crystal & symmetry & theory & formation energy [eV per atom] \\
\hline
tetragonal Ge$_2$Mn$_2$Pr & I4/mmm, #139 & r²SCAN & -0.6 \\
tetragonal GaPtTi$_2$ & P4/mmm, #123 & r²SCAN & -0.8 \\
orthorhombic Pd$_3$Se$_8$Ta$_2$ & Pbam, #55 & r²SCAN & -0.7 \\
Pd6Ag3Sb & P21/m & r²SCAN & -0.2 \\